We ran r²SCAN on LuAgZnS3 (R3m, #160) and found that its electronic permittivity is 5.81, its lowest optical vibration at Γ is 7 cm⁻¹ and its highest vibration at Γ, with the longitudinal shift is 380 cm⁻¹. When MgCN2 (magnesium cyanamide) (R-3m, #166) is calculated with a calculation of effective masses (r2SCAN on HSE06's structure, without spin-orbit coupling), the hole mass in the lightest direction is 1.43 mₑ, the hole mass in the heaviest direction is 1.69 mₑ, the holes' distance to the next band at their edge is 0.00 eV, the least vertical distance from the electrons' band to the next, near its edge, in r2SCAN is 3.02 eV and the holes' least distance to the next band, among the states near their edge is 0.00 eV.